| compound | symmetry | case | method | remark | E<sub>surf</sub> [J m⁻²] |
|---|---|---|---|---|---|
| (001)-oriented tetragonal Y<sub>4</sub>Ga<sub>2</sub>N surface | I4/mmm, tetragonal | 14.8 Å thick film | GGA-PBEsol | - | 0.77 |
| (11-20)-oriented hexagonal SrCuP surface | P-6m2, hexagonal | 18.2 Å thick film | r2SCAN+SOC | doubtful: it includes the strain energy of another functional's geometry | 0.98 |
| Ca4PdAu2Ag | R-3m | (11-20) surface, 12.6 Å film | GGA-PBEsol | - | 0.72 |
| (100)-oriented tetragonal Mn<sub>4</sub>RhCo<sub>3</sub> surface | I4/mmm, tetragonal | 4.0 Å thick film | GGA-PBEsol | - | 2.63 |
| Nb3MoCN2 | Immm | (100) surface, 6.5 Å film | HSE06 hybrid DFT | doubtful: it includes the strain energy of another functional's geometry | 1.86 |
| (100)-oriented tetragonal YAg<sub>2</sub>GaAl surface | P4/nmm, tetragonal | 4.1 Å thick film | GGA-PBEsol | - | 1.26 |
| (100)-oriented tetragonal YCuAs<sub>2</sub> surface | I4/mmm, tetragonal | 5.8 Å thick film | HSE06 hybrid DFT | doubtful: it includes the strain energy of another functional's geometry | 1.37 |
| Rh2TbGe2(100) surface | I4/mmm | film thickness 8.2 Å | LDA+U | doubtful: it includes the strain energy of another functional's geometry | 1.90 |
| (11-20)-oriented trigonal SrPtPoO<sub>6</sub> surface | P312, trigonal | 10.8 Å thick film | PET-MAD-S 1.6 (machine-learned potential) | - | 1.25 |
| (001)-oriented orthorhombic HfTi<sub>5</sub>Ga<sub>6</sub> surface | Immm, orthorhombic | 6.0 Å thick film | GGA-PBEsol | - | 1.74 |
| Cu7Al6 | R-3m | (10-11) surface, 8.3 Å film | r2SCAN meta-GGA | - | 1.33 |
| (010)-oriented monoclinic Mn<sub>2</sub>Fe<sub>3</sub>Pd surface | C2/m, monoclinic | 3.5 Å thick film | MACE-MPA-0 (machine-learned potential) | - | 1.90 |
| (11-20)-oriented trigonal ordered Cs<sub>0.5</sub>K<sub>0.5</sub>CdSb surface | P-3m1, trigonal | 9.6 Å thick film | HISS | doubtful: it includes the strain energy of another functional's geometry | 0.40 |
| (100)-oriented tetragonal Y<sub>2</sub>Pt<sub>2</sub>In surface | P4/mbm, tetragonal | 15.4 Å thick film | PET-MAD-S 1.6 (machine-learned potential) | - | 1.39 |
| (11-20)-oriented trigonal SrYPt<sub>2</sub>P<sub>2</sub> surface | P-3m1, trigonal | 8.2 Å thick film | HSE06 hybrid DFT | doubtful: it includes the strain energy of another functional's geometry | 1.29 |
| (11-20)-oriented trigonal ordered In<sub>0.25</sub>Al<sub>0.75</sub>P<sub>0.25</sub>As<sub>0.75</sub> surface | P3m1, trigonal | 10.1 Å thick film | GGA-PBEsol | - | 0.64 |
| (100)-oriented orthorhombic ordered Hg<sub>0.5</sub>Zn<sub>0.5</sub>Se surface | Pna2<sub>1</sub>, orthorhombic | 7.2 Å thick film | GGA-PBEsol | - | 0.24 |
| WFePt2 | P4/mmm | (110) surface, 5.8 Å film | HSEsol | doubtful: it includes the strain energy of another functional's geometry | 2.98 |
| (110)-oriented tetragonal Ti<sub>4</sub>Fe surface | I4/m, tetragonal | 15.0 Å thick film | DFT-LDA | doubtful: it includes the strain energy of another functional's geometry | 2.02 |
| Sn2BiSbTe5 | Cm | (010) surface, 6.2 Å film | rSCAN | doubtful: it includes the strain energy of another functional's geometry | 0.11 |
| (110)-oriented orthorhombic Hf<sub>2</sub>Zn<sub>2</sub>Ga surface | Cmmm, orthorhombic | 4.0 Å thick film | GGA-PBEsol | - | 1.91 |
| (010)-oriented orthorhombic Zr<sub>3</sub>MoRu<sub>2</sub>Si<sub>3</sub> surface | Amm2, orthorhombic | 11.8 Å thick film | r2SCAN meta-GGA | - | 2.63 |
| (101)-oriented tetragonal Ta<sub>5</sub>RhPt<sub>4</sub> surface | P4/mmm, tetragonal | 11.1 Å thick film | HSE06 hybrid DFT | doubtful: it includes the strain energy of another functional's geometry | 3.00 |
| (100)-oriented monoclinic Zr<sub>4</sub>ZnIn surface | C2/m, monoclinic | 14.6 Å thick film | vdW-DF-C09 | doubtful: it includes the strain energy of another functional's geometry | 2.54 |
| KBr3 | R-3m | (11-20) surface, 10.6 Å film | PBEsol+D3(BJ) | - | 0.18 |
| (100)-oriented orthorhombic Mo<sub>2</sub>N surface | Pmmn, orthorhombic | 7.2 Å thick film | r2SCAN meta-GGA | - | 2.84 |
| (11-20)-oriented rhombohedral RhPt<sub>2</sub>Zn surface | R-3m, rhombohedral | 9.6 Å thick film | GGA-PBEsol | - | 2.15 |
| (11-20)-oriented rhombohedral Ti<sub>4</sub>Co<sub>3</sub>Pd surface | R-3m, rhombohedral | 6.3 Å thick film | r2SCAN meta-GGA | doubtful | 1.98 |
| Sc3CoCu2 | Cmmm | (010) surface, 13.4 Å film | HSE12s | doubtful: it includes the strain energy of another functional's geometry | 1.28 |
| (11-20)-oriented trigonal ordered YCuGe<sub>0.5</sub>Sn<sub>0.5</sub> surface | P3m1, trigonal | 8.7 Å thick film | DFT-LDA | doubtful: it includes the strain energy of another functional's geometry | 1.72 |
| (100)-oriented monoclinic Ti<sub>2</sub>Te surface | C2/m, monoclinic | 14.1 Å thick film | GGA-PBEsol | - | 0.84 |
| (10-10)-oriented hexagonal Ca<sub>3</sub>Bi<sub>2</sub>Sb surface | P6<sub>3</sub>/mcm, hexagonal | 21.5 Å thick film | r2SCAN+SOC | doubtful: it includes the strain energy of another functional's geometry | 0.59 |